Relaxed structures from a DFT study of C on P's site at the In core of the 30° Shockley partial in InP (F-43m)

They can include metastable forms and reference structures, such as a clean host or a free molecule. Learned potentials proposed many of the starting structures, and made any amorphous part.

The defect in the dipole's cell (CIn288P287, charge +1), relaxed in r2SCAN:
576
Lattice="22.3452 -20.4671 0.9988 21.172 20.4671 -0.9253 0 0 16.707" pbc="T T T"
P 13.005 9.786 -0.403
In 15.435 10.627 -0.275
In 29.933 10.595 -0.308
P 15.464 13.194 -0.253
In 17.969 3.836 -0.15
P 17.898 6.389 -0.224
P 25.176 6.379 -0.179
In 20.319 7.226 -0.188
In 27.596 7.221 -0.218
P 20.288 9.782 -0.207
P 27.522 9.772 -0.249
In 22.704 10.625 -0.202
P 22.701 13.182 -0.168
In 17.892 14.038 -0.176
In 25.11 14.028 -0.2
P 22.818 2.97 -0.098
In 25.22 3.827 -0.122
P 17.959 16.601 -0.084
P 25.13 16.585 -0.12
In 20.388 17.467 -0.063
In 15.858 0.439 0.039
In 22.952 0.418 0.042
P 13.522 -0.484 0.142
P 18.298 -3.83 0.21
In 20.704 -2.982 0.177
In 28.002 -2.989 0.246
In 13.547 -3.041 0.296
P 30.524 -7.233 0.398
P 32.963 -3.75 0.376
In 11.175 -6.576 0.487
In 32.942 -6.343 0.489
P 11.225 -4.059 0.494
P 8.745 -7.319 0.628
In 6.349 -3.015 0.734
In 35.408 -2.996 0.811
P 6.39 -0.45 0.869
In 4.057 0.464 0.988
P 42.943 -0.44 1.097
P 35.694 -0.429 1.185
In 40.554 0.435 1.163
P 4.404 2.999 1.241
In 6.858 3.827 1.303
P 6.918 6.385 1.422
In 35.968 3.965 1.468
P 9.974 -0.642 1.63
In 33.546 0.744 1.624
P 35.908 6.486 1.608
In 9.357 7.197 1.619
P 11.892 2.918 1.719
P 33.548 3.218 1.745
In 11.793 10.66 1.668
In 14.303 3.823 1.848
P 14.245 6.381 1.767
P 16.654 9.787 1.824
P 31.149 9.76 1.759
In 26.321 10.62 1.848
In 28.806 3.868 1.9
P 21.532 6.378 1.908
P 28.829 6.41 1.864
In 16.671 7.226 1.854
In 23.946 7.223 1.899
P 23.909 9.778 1.884
In 19.077 10.628 1.88
P 19.093 13.189 1.913
P 26.308 13.177 1.873
In 21.511 14.039 1.931
P 19.185 2.976 1.959
P 26.429 2.972 1.972
In 21.597 3.824 1.977
In 31.298 7.191 1.974
P 21.566 16.599 2.02
In 23.98 17.463 1.994
P 24.196 -0.439 2.13
P 31.395 -0.415 2.101
In 12.243 0.406 2.144
In 19.349 0.426 2.141
In 26.592 0.427 2.107
In 21.939 -16.614 2.241
P 16.949 -0.429 2.189
P 19.527 -17.476 2.285
P 21.998 -14.057 2.332
In 24.416 -13.209 2.339
In 21.993 -6.392 2.343
P 21.934 -3.836 2.27
In 17.101 -2.983 2.303
In 24.346 -2.991 2.281
In 17.154 -13.18 2.408
P 17.192 -10.632 2.425
P 24.444 -10.648 2.373
In 19.601 -9.791 2.375
In 26.865 -9.805 2.42
P 19.582 -7.236 2.36
P 26.863 -7.24 2.391
In 14.749 -6.41 2.45
P 14.709 -3.852 2.41
P 29.255 -3.822 2.37
In 31.682 -2.973 2.427
In 29.284 -6.392 2.468
In 9.962 -3.108 2.476
P 31.724 -10.691 2.566
In 12.363 -9.825 2.584
P 12.356 -7.274 2.61
P 34.159 -7.226 2.606
In 7.539 -6.448 2.714
In 36.593 -6.407 2.823
P 7.56 -3.894 2.772
In 7.822 0.423 2.8
P 36.641 -3.833 2.908
In 39.092 -3.005 3.002
P 2.968 -0.443 3.096
P 39.29 -0.443 3.219
In 0.582 0.436 3.152
In 36.937 0.499 3.296
P 8.134 2.924 3.376
P 37.092 3.034 3.552
In 10.592 3.719 3.747
P 10.583 6.305 3.731
In 34.45 7.174 3.682
In 32.309 4.278 3.804
C 32.353 6.471 3.78
In 13.001 7.207 3.838
P 13.005 9.783 3.776
In 29.948 10.649 3.83
In 27.57 7.226 3.932
P 27.537 9.787 3.92
In 15.43 10.634 3.901
P 15.453 13.204 3.922
P 15.528 2.969 3.974
P 30.052 3.064 3.986
In 17.955 3.817 4.032
In 25.212 3.831 4.049
P 17.892 6.375 3.955
P 25.159 6.383 3.987
In 20.313 7.221 3.991
P 20.289 9.78 3.97
In 22.706 10.628 3.976
P 22.717 13.189 4.009
In 17.883 14.04 4
In 25.13 14.045 3.975
P 22.815 2.969 4.072
P 17.938 16.602 4.091
P 25.191 16.609 4.055
In 20.366 17.461 4.113
P 20.584 -0.442 4.215
P 27.807 -0.426 4.22
In 15.662 0.424 4.24
In 22.975 0.419 4.201
In 30.161 0.53 4.157
P 23.127 -17.475 4.328
In 25.55 -16.615 4.336
In 18.337 -16.6 4.382
P 25.621 -14.058 4.432
In 20.788 -13.199 4.425
P 23.213 -7.236 4.439
In 18.361 -6.41 4.45
P 18.314 -3.852 4.383
P 25.583 -3.832 4.388
In 20.715 -2.996 4.351
In 28.002 -2.981 4.433
P 13.223 -0.437 4.37
P 18.376 -14.047 4.467
In 28.048 -13.216 4.501
P 28.085 -10.652 4.52
P 20.81 -10.641 4.461
In 15.955 -9.839 4.523
In 23.226 -9.796 4.457
P 15.96 -7.277 4.518
In 25.632 -6.394 4.468
In 13.475 -2.989 4.476
P 13.566 -10.728 4.62
In 30.512 -9.811 4.634
P 30.523 -7.233 4.577
P 32.968 -3.762 4.574
In 11.115 -6.362 4.67
In 32.945 -6.356 4.673
P 11.058 -3.769 4.687
P 8.736 -7.264 4.794
In 6.437 -3.009 4.904
In 35.412 -2.987 4.999
P 6.734 -0.446 4.995
In 4.29 0.422 5.131
P 42.856 -0.443 5.272
In 40.472 0.44 5.337
P 35.673 -0.418 5.358
P 4.442 2.978 5.407
In 6.882 3.81 5.461
P 6.929 6.374 5.585
In 31.309 7.191 5.609
In 35.957 3.951 5.679
P 35.906 6.478 5.693
P 33.523 3.217 5.836
In 9.361 7.198 5.789
In 11.794 10.66 5.846
In 33.518 0.741 5.854
P 11.842 2.884 5.927
P 14.232 6.358 5.949
P 31.15 9.757 5.874
In 14.275 3.792 6.037
P 28.844 6.422 5.984
In 16.66 7.215 6.029
P 16.649 9.779 5.996
In 26.32 10.614 6.01
P 19.193 2.974 6.133
P 26.415 2.975 6.143
In 28.788 3.883 6.054
P 21.534 6.376 6.085
In 23.947 7.219 6.076
P 23.908 9.775 6.06
In 19.074 10.624 6.054
P 19.093 13.186 6.083
P 26.302 13.17 6.055
In 21.512 14.04 6.101
In 21.604 3.822 6.153
P 21.57 16.601 6.182
In 23.984 17.473 6.151
P 16.971 -0.438 6.285
P 24.163 -0.444 6.308
P 31.37 -0.427 6.274
In 19.365 0.424 6.276
In 26.549 0.428 6.281
In 21.922 -16.612 6.42
P 19.506 -17.475 6.462
P 21.988 -14.056 6.507
In 17.151 -13.18 6.55
In 24.406 -13.202 6.517
P 24.439 -10.644 6.548
P 19.577 -7.238 6.542
In 21.988 -6.396 6.523
P 14.71 -3.861 6.534
P 21.928 -3.84 6.453
In 17.101 -2.991 6.456
In 24.338 -2.995 6.46
P 17.189 -10.632 6.607
In 19.598 -9.794 6.553
In 26.862 -9.805 6.6
P 26.859 -7.242 6.569
In 14.755 -6.418 6.601
In 29.281 -6.396 6.649
P 29.248 -3.825 6.553
In 31.676 -2.982 6.622
In 12.104 0.398 6.566
P 31.726 -10.692 6.74
In 12.363 -9.829 6.679
P 12.359 -7.28 6.695
P 34.159 -7.228 6.789
In 7.534 -6.463 6.904
In 9.928 -3.107 6.916
In 36.589 -6.395 7.004
P 7.53 -3.914 6.996
P 36.632 -3.823 7.099
In 39.083 -3 7.185
P 2.99 -0.43 7.18
In 7.681 0.44 7.228
In 0.594 0.435 7.261
P 39.258 -0.439 7.41
In 36.882 0.472 7.537
P 8.089 2.96 7.578
P 9.932 -0.633 7.742
P 37.082 3.016 7.743
In 34.749 7.283 7.836
In 10.56 3.739 7.943
P 10.574 6.319 7.91
P 32.329 6.5 7.887
In 32.334 3.975 7.992
In 12.997 7.21 8.016
P 13.006 9.785 7.954
In 29.937 10.59 7.97
P 15.558 2.974 8.147
P 29.987 3.015 8.142
P 17.899 6.388 8.13
In 27.596 7.22 8.074
P 20.288 9.782 8.146
P 27.525 9.771 8.092
In 15.433 10.632 8.074
P 15.461 13.201 8.091
In 17.971 3.835 8.204
In 25.218 3.825 8.234
P 25.177 6.377 8.156
In 20.32 7.225 8.168
In 22.704 10.624 8.151
P 22.701 13.182 8.186
In 17.89 14.041 8.172
In 25.11 14.028 8.152
P 25.129 16.585 8.233
In 30.101 0.481 8.319
P 22.816 2.968 8.254
P 17.958 16.602 8.257
In 20.386 17.469 8.284
P 20.545 -0.431 8.399
P 27.745 -0.449 8.375
In 15.861 0.439 8.393
In 22.95 0.416 8.387
P 23.132 -17.477 8.491
In 25.558 -16.619 8.493
In 20.702 -2.984 8.528
P 13.523 -0.484 8.495
In 18.321 -16.605 8.564
P 25.623 -14.062 8.597
P 18.357 -14.05 8.628
In 20.774 -13.205 8.598
P 20.807 -10.649 8.636
In 23.221 -9.804 8.636
P 23.207 -7.246 8.615
In 18.36 -6.39 8.629
In 25.624 -6.405 8.645
P 18.297 -3.832 8.561
P 25.568 -3.847 8.563
In 13.548 -3.041 8.646
In 27.982 -2.993 8.614
In 28.054 -13.23 8.668
P 28.085 -10.663 8.694
In 15.972 -9.793 8.701
P 15.954 -7.236 8.698
P 13.566 -10.626 8.788
In 30.512 -9.816 8.81
P 30.523 -7.239 8.755
In 11.176 -6.576 8.833
P 11.226 -4.058 8.847
P 32.976 -3.76 8.757
In 32.943 -6.347 8.852
P 8.747 -7.324 8.959
In 6.349 -3.016 9.089
In 35.417 -2.929 9.193
P 6.39 -0.451 9.222
In 4.056 0.463 9.338
P 42.928 -0.436 9.43
In 40.533 0.432 9.485
P 35.586 -0.384 9.575
P 4.404 2.998 9.593
In 6.857 3.826 9.657
P 6.916 6.384 9.776
In 35.917 3.907 9.863
P 35.96 6.448 9.909
P 9.974 -0.643 9.986
P 33.514 3.135 10.045
In 9.355 7.197 9.974
In 31.153 7.291 10.027
In 11.792 10.66 10.024
P 11.893 2.918 10.073
P 14.247 6.381 10.122
P 31.136 9.832 10.078
In 14.304 3.822 10.202
P 28.771 6.39 10.185
In 16.672 7.227 10.207
In 23.959 7.22 10.247
P 16.654 9.788 10.173
P 23.913 9.776 10.236
In 19.078 10.63 10.232
In 26.325 10.618 10.189
P 26.311 13.175 10.225
P 19.19 2.977 10.314
P 26.429 2.969 10.328
In 21.603 3.823 10.334
In 28.822 3.838 10.266
P 21.542 6.378 10.26
P 19.092 13.19 10.263
In 21.51 14.041 10.283
In 23.978 17.464 10.346
P 31.256 -0.458 10.382
P 21.563 16.601 10.369
P 16.955 -0.426 10.543
P 24.17 -0.446 10.484
In 12.243 0.405 10.498
In 19.357 0.427 10.496
In 26.56 0.419 10.465
P 19.515 -17.48 10.63
In 21.928 -16.618 10.59
P 21.925 -3.84 10.623
In 24.335 -2.997 10.635
P 21.987 -14.061 10.677
In 17.192 -13.185 10.743
In 24.408 -13.216 10.69
P 24.436 -10.657 10.725
In 19.603 -9.793 10.727
P 26.849 -7.256 10.744
P 19.58 -7.238 10.712
In 21.99 -6.395 10.696
P 29.225 -3.85 10.727
In 17.104 -2.98 10.655
In 33.494 0.672 10.682
P 17.196 -10.634 10.775
In 26.857 -9.817 10.773
In 14.752 -6.403 10.8
In 29.269 -6.41 10.823
P 14.711 -3.846 10.763
In 9.963 -3.11 10.829
In 31.638 -2.964 10.771
P 31.724 -10.693 10.92
In 12.379 -9.818 10.912
P 12.358 -7.268 10.96
P 34.162 -7.228 10.964
In 7.546 -6.462 11.056
P 7.562 -3.905 11.123
In 36.596 -6.405 11.172
In 7.82 0.421 11.155
P 36.658 -3.841 11.256
In 39.106 -3.009 11.355
P 2.962 -0.442 11.442
In 0.575 0.436 11.491
P 39.354 -0.457 11.563
In 36.971 0.39 11.647
P 8.132 2.923 11.73
P 37.093 2.965 11.904
In 34.765 7.279 12.017
In 10.591 3.718 12.101
P 10.582 6.304 12.084
P 32.337 6.524 12.15
P 13.005 9.782 12.131
In 32.379 4.002 12.171
In 13 7.206 12.192
In 29.935 10.647 12.185
P 15.53 2.97 12.327
P 30.042 2.971 12.338
P 17.898 6.377 12.307
P 25.165 6.378 12.342
In 20.322 7.222 12.344
In 27.571 7.235 12.282
P 20.291 9.781 12.322
P 27.531 9.789 12.275
In 15.432 10.63 12.253
In 22.71 10.628 12.328
P 15.456 13.196 12.271
In 25.132 14.044 12.328
P 22.824 2.971 12.432
In 17.957 3.819 12.386
In 25.226 3.825 12.411
P 22.718 13.19 12.361
In 17.884 14.035 12.354
P 17.945 16.596 12.447
P 25.189 16.607 12.408
In 30.125 0.4 12.516
In 20.368 17.461 12.467
P 27.743 -0.454 12.582
P 20.59 -0.436 12.575
In 15.665 0.424 12.593
In 22.983 0.421 12.568
P 23.123 -17.475 12.675
In 18.314 -16.617 12.732
In 25.547 -16.616 12.687
P 25.561 -3.851 12.742
P 18.32 -3.839 12.737
In 20.72 -2.988 12.707
P 13.225 -0.436 12.723
P 18.381 -14.059 12.818
P 25.616 -14.059 12.784
In 20.791 -13.207 12.778
P 20.807 -10.648 12.814
In 23.221 -9.803 12.811
P 23.204 -7.245 12.792
In 18.376 -6.393 12.804
In 25.622 -6.408 12.822
In 13.476 -2.988 12.829
In 27.975 -2.999 12.787
In 28.044 -13.217 12.855
P 28.085 -10.653 12.873
In 16 -9.796 12.877
P 15.975 -7.245 12.872
P 30.529 -7.231 12.928
P 32.986 -3.735 12.909
P 13.601 -10.649 12.973
In 30.513 -9.808 12.988
In 11.117 -6.363 13.023
In 32.946 -6.325 13.02
P 11.058 -3.77 13.041
P 8.738 -7.266 13.148
In 6.439 -3.017 13.256
P 6.729 -0.452 13.347
In 35.455 -2.977 13.353
In 4.284 0.42 13.483
In 33.596 0.667 13.493
P 42.883 -0.446 13.626
In 40.504 0.436 13.688
P 35.841 -0.47 13.785
P 4.44 2.976 13.759
In 6.88 3.81 13.814
P 6.927 6.374 13.938
In 35.956 3.919 14.008
P 35.973 6.457 14.091
In 9.36 7.198 14.142
P 33.573 3.112 14.229
In 11.791 10.664 14.197
P 11.841 2.883 14.28
P 14.233 6.358 14.302
In 31.154 7.295 14.293
P 16.65 9.778 14.35
P 31.135 9.834 14.271
In 14.274 3.792 14.39
In 28.826 3.837 14.409
P 21.542 6.378 14.44
P 28.771 6.39 14.371
In 16.661 7.215 14.381
In 23.959 7.219 14.436
P 23.91 9.774 14.415
In 19.075 10.624 14.408
In 26.321 10.614 14.375
P 19.094 13.186 14.439
P 26.303 13.169 14.41
P 19.195 2.977 14.488
P 26.433 2.97 14.507
In 21.606 3.824 14.508
In 21.512 14.04 14.454
P 21.57 16.6 14.538
In 23.984 17.472 14.505
P 16.973 -0.435 14.641
P 31.494 -0.373 14.598
In 19.367 0.427 14.634
P 24.174 -0.443 14.681
In 26.564 0.421 14.661
P 19.511 -17.476 14.808
In 21.923 -16.612 14.77
P 21.929 -3.837 14.81
In 17.102 -2.988 14.813
In 24.34 -2.995 14.817
P 21.987 -14.055 14.866
In 17.204 -13.18 14.923
In 24.405 -13.202 14.872
P 24.44 -10.644 14.902
In 19.608 -9.789 14.909
P 19.582 -7.234 14.898
P 26.863 -7.241 14.921
In 21.993 -6.393 14.878
P 14.711 -3.856 14.889
P 29.258 -3.822 14.893
In 31.671 -2.911 14.928
In 12.103 0.398 14.919
P 17.201 -10.629 14.964
In 26.863 -9.803 14.953
In 14.757 -6.411 14.959
In 29.285 -6.389 14.994
P 31.725 -10.691 15.093
In 12.379 -9.823 15.059
P 12.36 -7.275 15.051
P 34.159 -7.223 15.135
In 7.538 -6.474 15.266
In 9.927 -3.109 15.27
In 36.597 -6.419 15.359
P 7.531 -3.922 15.351
P 36.656 -3.855 15.45
In 39.098 -3.003 15.542
P 2.993 -0.431 15.539
In 0.597 0.436 15.624
In 7.678 0.438 15.579
P 39.345 -0.451 15.787
In 36.987 0.476 15.853
P 8.088 2.959 15.931
P 9.93 -0.634 16.093
P 37.112 3.018 16.085
In 34.759 7.287 16.199
In 10.559 3.738 16.296
In 32.375 3.962 16.305
P 10.573 6.319 16.262
P 32.348 6.491 16.392
In 12.996 7.21 16.367
P 15.556 2.974 16.5
P 30.024 3.016 16.52
In 30.196 0.478 16.629
P 27.824 -0.437 16.746
P 23.132 -17.476 16.845
In 25.558 -16.618 16.847
P 20.547 -0.43 16.758
In 18.344 -16.599 16.916
P 25.584 -3.837 16.918
P 25.625 -14.06 16.951
P 18.37 -14.046 17.015
In 20.784 -13.2 16.965
In 28.055 -13.227 17.022
P 28.087 -10.66 17.048
P 20.814 -10.643 16.994
In 23.228 -9.798 16.991
P 23.216 -7.239 16.97
In 18.362 -6.388 16.983
In 25.633 -6.396 16.997
In 15.975 -9.791 17.056
P 15.955 -7.234 17.053
P 13.569 -10.623 17.159
In 30.513 -9.812 17.163
